crystal, system, method, remark, result
protonolysis reaction WOCl3F(g) + HCl(g) → WOCl4(g) + HF(g), -, ωB97X-D3(BJ), -, entropy change from separated reactants to the transition state on the singlet potential energy surface at 298 K and 1 bar -157.1 J/(mol K); zero-point vibrational energy contribution to the enthalpy of activation from separated reactants along the singlet path 2.2 kJ/mol
β-Si3N4(0001) with surface group densities of 6.0 nm⁻² for OH and 6.0 nm⁻² for NH, "etch step (*N)2(*NH)SiF + HF(g) → (*N)(*NH)SiF2 + *NH (HF breaking the Si-N back bond (to *N)), 1.50 nm² cell", transition-state theory on HSE06-D3(BJ)//r2SCAN+rVV10 with a CCSD(T) cluster correction, "r2SCAN+rVV10 missed its lab check on barriers; a higher saddle may lie on the way; the saddle may be that of another motion; the surface is metastable, as it has a lower form", decadic logarithm of the barrier-crossing rate constant in s⁻¹ from the adsorbed state at 25 °C -12.6; decadic logarithm of the barrier-crossing rate constant in s⁻¹ from the adsorbed state at 250 °C -2.2; decadic logarithm of the barrier-crossing rate constant in s⁻¹ from the adsorbed state at 600 °C 3.4
"HfCp(NMe2)3 adsorbed on hydroxylated wurtzite ZnO(0001), with 5.6 bridging OH per nm²", "coverage 0.92 per nm², intact", RPBE-D3//r2SCAN+rVV10, "not checked against measurements; partly dissociated, with a bond stretched by over 18%; the slab has an unscreened polarization field; a bond of the surface opens", "adsorption energy, negative when adsorption is favourable -2.59 eV"
oxygen vacancy with 2 incorporated fluorine atoms near the interface of amorphous SiO2 on amorphous InGaZnO4, 6.3 Å into the amorphous InGaZnO4 from interface 2, HISS, one site in one model; shallow levels aren't counted; its depth differs with its charge, Fermi-level-independent charge state in the band gap of amorphous InGaZnO4 0.00 e
S_O near the a-HfO2/monolayer MoS2 interface, "1.4 Å into the amorphous HfO2 from interface 2, at a site bonded to 4 Hf", r2SCAN+rVV10, one site in one model; a metastable level in HSE06; includes a wider rearrangement of the stack; the same calculation in HSE06 missed its lab check, (+1/0) charge transition level above the VBM of monolayer MoS2 0.67 eV
amorphous gallium-zinc oxide (2:1 Ga:Zn), "O atom (neighbours Ga at 1.85 Å (which has 4 O), Ga at 1.88 Å (5 O), Ga at 1.93 Å (4 O); 2.61 Å from the defect) at an O vacancy (charge 0; the missing O was bonded to 2 Ga and 1 Zn; nearest metals Ga at 1.4 Å, Zn at 1.7 Å, Ga at 1.8 Å, Zn at 3.3 Å and Ga at 3.5 Å), 1 eV broadening, energy scale calibrated to ZnO's measured peak", LAK with a full core hole on r2SCAN geometries, such values missed their lab check; a learned potential made the glass, "O K-edge XANES onset energy at σ = 0.25 Mb 532.42 eV; O K-edge XAS intensity-weighted average energy (IWAE, 528–548 eV) 538.96 eV; position of the 1st of 3 absorption peaks at the O K edge 534.6 eV; position of the 2nd of 3 oxygen K-edge absorption peaks 537.1 eV; O K-edge XAS peak energy E_peak (3rd of 3) 541.5 eV"
polar orthorhombic (Pca21) HfO2 with Mg on 6.25% of the cation sites and W on 6.25% of the cation sites, "stress-free, one quasi-random Hf28Mg2W2O64 cell", DFT-HSE06, not checked against measurements, theoretical Eg (counting any defect levels) 4.10 eV
the first transition state in the aqueous cleavage of the Si-H bond of Si(SiH3)(OH)2-H (a cluster model of silicon) by water (helped by NH3), "3 further explicit waters, etchant at 1 mol/L, associative path; at this point: Si-O forms and H transfer", ωB97M-V/SMD//B3LYP-D4, -, Wiberg bond index of the Si–H bond to the leaving group 0.86; central Si atomic charge (IAO) 1.21 e; leaving-hydrogen IAO charge -0.21 e; Wiberg bond index of the forming Si–O bond 0.34
amorphous indium-gallium oxide (1:1 In:Ga), metal with a share of the trapped electrons at interstitial H (charge -1; with two electrons trapped on metals), LAK ΔSCF on r2SCAN geometries, "not checked against measurements; a learned potential made the glass; without the cell's charged background, about 0.2 eV higher per unit of positive charge; some sites may ionize in a larger cell; most sites include a lasting rearrangement of the glass; most sites are probably less stable than at charge +1", average Ga 2p chemical shift at 11 gallium sites from the mean gallium binding energy in the defect-free film -0.65 eV; lowest Ga 2p binding energy shift among 11 Ga sites with respect to the Ga average in the defect-free film -1.29 eV; Ga 2p core-level binding energy shift relative to the Ga average in the defect-free film (maximum over 11 sites where the atom is Ga) -0.23 eV
the aqueous cleavage of the Si-O bond of Si(OH)3-OSiH3 (a cluster model of SiO2) by acid hydrolysis with H3O⁺, "6 further explicit waters, etchant at 1 mol/L, associative path", r2SCAN-D4/SMD//B3LYP-D4, "this method missed its lab check; probably too high, as the hydronium must stay beside the bond", "overall free-energy barrier ΔG‡ (25 °C, largest climb from the reactants or any earlier minimum) 65.3 kJ/mol; per-bond log10 TST rate (rate in s⁻¹) for 1 M etchant at T = 25 °C 1.4"
gaseous GaH2Et, name: ethyldihydridogallium, binary-encounter-Bethe (BEB) theory on G0W0 levels//ωB97X-D3(BJ), not checked against measurements, "σ_ion (total, electron impact, 10 eV) 0.00221 Å²; σ_ion (total, electron impact, 12 eV) 0.399 Å²; σ_ion (total, electron impact, 15 eV) 1.51 Å²; σ_ion (total, electron impact, 20 eV) 3.93 Å²; σ_ion (total, electron impact, 30 eV) 7.19 Å²; σ_ion (total, electron impact, 50 eV) 9.71 Å²"
bilayer of HfSSe (Se-Hf-S from the bottom) on HfSSe (S-Hf-Se from the bottom) in AbC BcA stacking, "sites lettered from the bottom, anions in capitals", rev-vdW-DF2, not checked against measurements, valence band edge referenced to the upper vacuum level -5.861 eV; conduction band edge with respect to the vacuum level above the slab -5.258 eV